| crystal | space group | case | method | remark | result |
|---|---|---|---|---|---|
| Pt adatom at a close-packed Ni(100) step | - | - | transition-state theory on r2SCAN+rVV10 with RPBE's prefactor | this method missed its lab check on barriers | rate per path of descending the step by a hop (25 °C) 1.9e-15 s⁻¹; rate per path of descending the step by a hop (100 °C) 5.3e-10 s⁻¹; rate per path of descending the step by a hop (250 °C) 0.00084 s⁻¹; rate per path of descending the step by a hop (400 °C) 2.3 s⁻¹ |
| α-quartz SiO2 | P3221 | C on Si's site next to F on O's site, net spin 0 μB at charge +1 and 1 μB at charge 0, in a metastable form at charge +1 | DFT-r2SCAN | it has rearranged away from the named sites; such energies were too low in their lab check | vertical emission energy if radiative (electron capture at charge +1) 0.60 eV; vertical photoionization energy (electron release from charge 0) 5.08 eV; vertical emission energy if radiative (hole capture at charge 0) 1.53 eV; vertical photoionization energy (hole release from charge +1) 6.01 eV |
| a bilayer of HfSSe (Se-Hf-S from the bottom) on HfSe2 in AbC AbC stacking | - | sites lettered from the bottom, anions in capitals, strained to a common lattice | HSE06 on r2SCAN+rVV10 geometries | not checked against measurements | calculated band gap 1.14 eV |
| baddeleyite-type HfO2 | - | niobium-tin pair (Nb_Hf–Sn_Hf), charge -2, spin 1/2, about C1 symmetry, nucleus: Nb with 7 O at 1.95 to 2.28 Å, part of the defect and with the most spin | PBEsol on HSE06 geometries | not checked against measurements | quadrupole coupling eQVzz/h of ⁹³Nb -93.1 MHz |
| O vacancy with added 2 H near the interface of Hf0.5Zr0.5O2/SiO2 on Si(001) | - | 0.1 Å on the Hf0.5Zr0.5O2 side of interface 2, the first interface of SiO2 with Hf0.5Zr0.5O2 | DFT-HSE06 | one site in one model; includes a wider rearrangement of the stack; not checked against measurements | binding energy (positive if bound) relative to 2 free H atoms (charge 0 before and after) 5.61 eV; binding energy (positive if bound) relative to 2 free H atoms (Fermi level at the CBM of Si) 5.61 eV |
| vacancy-compensated Be-doped HfO2 in the antipolar Pbca structure, 3.12% Be on cation sites, 1.56% V_O on O sites | - | 0% biaxial strain relative to the polar phase's (111) plane, lowest-energy orientation for this phase, one Hf31BeO63 SQS cell | DFT (LDA) | not checked against measurements | energy relative to the polar Pca21 film -12.4 meV per formula unit |
| hydrogen-passivated Si(100)-2×1 surface with a single H on every dimer atom | - | N atom (in a molecule with no bond to the surface; bonded to 2 C and Ta; N-C 1.45 Å, N-Ta 1.98 Å) of intact adsorbed Ta(NMe2)5, adsorption density 0.85 nm⁻² | r2SCAN ΔSCF on r2SCAN+rVV10 geometries | not checked against measurements | core-level N 1s binding-energy shift (relative to N bonded to 2 C and Ta in gaseous Ta(NMe2)5, 1.45, 1.45 and 1.98 Å from its heavy neighbours) -0.65 eV; initial-state part of the N 1s shift (relative to N bonded to 2 C and Ta in gaseous Ta(NMe2)5, 1.45, 1.45 and 1.98 Å from its heavy neighbours) 0.23 eV; final-state (screening) part of the N 1s shift (relative to N bonded to 2 C and Ta in gaseous Ta(NMe2)5, 1.45, 1.45 and 1.98 Å from its heavy neighbours) -0.88 eV |
| monoclinic O2Zr | - | carbon-strontium pair (C_O–Sr_Zr), lowest-energy configuration for each charge state | DFT-HSE06 | its two charges lie on unlike sites or axes; not checked against measurements | transition level above the valence band top at a hydrostatic volume change of -1.5% (+2/0) 3.238 eV; transition level above the valence band top at a hydrostatic volume change of +1.5% (+2/0) 3.252 eV; transition level above the valence band top at -2% biaxial strain in the (001) plane (+2/0) 3.273 eV; transition level above the valence band top at -1% strain under uniaxial stress along [100] (+2/0) 3.274 eV; transition level above the valence band top at +1% strain under uniaxial stress along [100] (+2/0) 3.225 eV |
| gaseous Mo(O)EtCl | - | name: chloro(ethyl)oxomolybdenum | binary-encounter-Bethe (BEB) theory on G0W0 levels//ωB97X-D3(BJ) | not checked against measurements; a ground state's spin is unsure | peak total electron-impact ionization cross section 16.4 Å²; electron energy at the peak of the ionization cross section 74 eV |
| CH3CH2I* → CH2CH2I* + H* on Ru(0001) at a MeCp precoverage of 1.9 nm⁻² | - | 1.59 nm² of surface per periodic cell | r2SCAN+rVV10//rev-vdW-DF2 | not checked against measurements; an adsorbed state may be short-lived | reaction energy (each species adsorbed separately) 0.02 eV |
| bilayer of GaSe-type GaInS2 (S-Ga-In-S from the bottom) on SnSe2 in AbC AccA stacking | - | stacking listed bottom to top, anions in uppercase, layers strained to a common in-plane lattice constant | optB86b-vdW | not checked against measurements | electrostatic potential step (vacuum above minus below) -263.7 mV; interlayer shear mode of rigid layers 13.8 cm-1; interlayer breathing mode of rigid layers 27.5 cm-1 |
| Ni substituting for Al at the coincidence interface of Al3Sc(111) with O-terminated α-quartz SiO2(0001) | - | substituting for Al 1.4 Å from the interface plane, one solute atom per 0.87 nm², matched at 3:4 surface cells, rotated by 30°, SiO2 strained by 1.7% and 1.7% | DFT-r2SCAN | not checked against measurements; an idealized interface, with no sites tried inside the SiO2; the partner has distorted; a lower structure may exist | segregation energy from a substitutional site in bulk Al3Sc (negative if bound) -0.21 eV |